We ran r2SCAN+rVV10 on BaIn2SnTe4 (space group P-421c, tetragonal) and found that its bulk modulus is 21 GPa.

When Ge4W3N9 (space group P-6m2, hexagonal) is calculated with r2SCAN meta-GGA, the magnetic moment is 0.00 μB per atom.

We ran r2SCAN+U on CsCuO (space group Cmcm, orthorhombic) (temperature: 300) and found that its lattice thermal conductivity in its best direction at 300 K by the Boltzmann equation in r2SCAN+U is 2.24 W/(m K), its mean lattice thermal conductivity with one isotope of each element at 300 K by the Boltzmann equation in r2SCAN+U is 1.40 W/(m K), its share of the heat-carrying phonons' scattering that is by four-phonon collisions at 300 K by the Boltzmann equation in r2SCAN+U is 18.5 %, its free path beyond which half of the heat is carried at 300 K by the Boltzmann equation in r2SCAN+U is 6.5 nm, its lattice thermal conductivity along a at 300 K by the Boltzmann equation in r2SCAN+U is 1.13 W/(m K) and its lattice thermal conductivity along b at 300 K by the Boltzmann equation in r2SCAN+U is 0.79 W/(m K).

We ran r2SCAN meta-GGA on the (11-20) MgZn4InGaO8 surface (space group R3m, rhombohedral) and found that its surface energy is 1.18 J/m².